According to DFT (LDA), hexagonal In$_2$SSe (P$\bar{6}$m2, No. 187) (under biaxial strain of +1% in the (0001) plane) (remark: doubtful: the gap is so narrow that the bands may be inverted) has an average electron effective mass of 0.07 m_e.

At the r2SCAN+D3(BJ) level, C7H3F2As (P21/m) shows an average electron effective mass of 2.81 m_e.

According to r2SCAN+D3(BJ), orthorhombic BrClFGeH$_3$ (Pnma, No. 62) (remark: doubtful: the result may have an error that comes from the set-up or the analysis) has an average electron effective mass of 2.71 m_e.

According to rev-vdW-DF2, monoclinic CH$_3$Cl (P2$_1$/c, No. 14) (at p = 2 GPa) has an average electron effective mass of 1.28 m_e.

At the DFT-r2SCAN level, hexagonal HgSSeZn (P6$_3$mc, No. 186) shows an average electron effective mass of 0.07 m_e.

According to DFT-r2SCAN, orthorhombic BaO$_5$Ti$_2$ (Pnma, No. 62) (+0.8% uniaxial strain parallel to [010]) has an average electron effective mass of 2.21 m_e.

At the DFT-r2SCAN level, Cu6SnMoS8 (F-43m) (+1.8% shear strain between [110] and [001]) shows an average electron effective mass of 0.22 m_e.

According to AM05, orthorhombic SSe$_3$Zn$_4$ (Amm2, No. 38) has an average electron effective mass of 0.12 m_e.

At the DFT-HSE06 level, Pb3Nb2O8 (R-3m) (on the lattice of Ba3Nb2O8) shows an average electron effective mass of 1.49 m_e.

According to AM05, tetragonal CaGeLi$_2$Se$_4$ (I$\bar{4}$2m, No. 121) has an average electron effective mass of 0.37 m_e.

At the DFT-PBEsol level, PbGe7SeTe7 (Cm) (-1.5% uniaxial strain along [100]) (remark: doubtful: the gap is so narrow that the bands may be inverted) shows an average electron effective mass of 0.23 m_e.

According to rVV10, triclinic C$_4$H$_4$GaI$_3$N$_2$ (P$\bar{1}$, No. 2) (under biaxial strain of -2.4% in the (010) plane) (remark: doubtful) has an average electron effective mass of 2.93 m_e.

According to r2SCAN+D3(BJ), CO2 (R-3c) has an average electron effective mass of 0.70 m_e.

At the MS-B86bl level, ReO3-type O$_3$W (at p = 10 GPa) (remark: doubtful) shows an average electron effective mass of 0.24 m_e. Experiment gives O3W (P21/c) at ambient pressure an electron mass of 0.9 m_e (298 K, approximate value).

According to DFT-HSE06, cubic Cs$_2$F$_6$LiN (Fm$\bar{3}$m, No. 225) has an average electron effective mass of 1.63 m_e.

At the r2SCAN+D3(BJ) level, monoclinic C$_{34}$H$_{22}$S$_4$ (C2/m, No. 12) (at p = 0.5 GPa) shows an average electron effective mass of 1.76 m_e.

According to DFT-HSE06, monoclinic CaI$_4$Na$_2$ (C2/m, No. 12) (remark: doubtful) has an average electron effective mass of 0.69 m_e.

At the DFT-PBEsol level, triclinic As$_2$CoMg$_2$O$_8$ (P$\bar{1}$, No. 2) (remark: doubtful) shows an average electron effective mass of 5.58 m_e.

According to TASK, orthorhombic C$_6$H$_{13}$ClN$_2$ (Cmc2$_1$, No. 36) (at p = 2 GPa) has an average electron effective mass of 1.32 m_e.

According to SCAN+rVV10, orthorhombic C$_{10}$H$_6$As$_4$Se$_4$ (Fmmm, No. 69) has an average electron effective mass of 0.41 m_e.

According to DFT-PBEsol, cubic Br$_3$CsPb has an average electron effective mass of 0.19 m_e.

According to DFT (LDA), trigonal S$_2$Se$_2$SnZr (P3m1, No. 156) has an average electron effective mass of 0.40 m_e.

According to DFT-r2SCAN, orthorhombic Nb$_2$O$_5$ (Pmma, No. 51) (under biaxial strain of -2% in the (001) plane) has an average electron effective mass of 0.56 m_e. In experiments on Nb2O5 (α), the electron mass is 4 m_e (oxygen-deficient, n-type, Seebeck effect).

According to DFT-r2SCAN, monoclinic BiO$_7$SbTe$_2$ (C2/m, No. 12) has an average electron effective mass of 0.76 m_e.